DFT results

- a rearranged form of bare monoclinic HfO2(001), after adsorbing 0.9 HCl per nm², 1.05 nm² cell: HSE06//r2SCAN+rVV10 surface-modification-induced change in vacuum level relative to the electrostatic potential at the slab center -0.30 eV
- mixed Cl/F-terminated Si(111), made from the one-Cl-per-top-Si-atom surface by replacing 7.8 Cl per nm² with F, 1.15 nm² supercell: RPBE//r2SCAN+rVV10 (remark: r2SCAN+rVV10 missed its lab check on level shifts) surface-modification-induced change in vacuum level relative to the electrostatic potential at the slab center 0.77 eV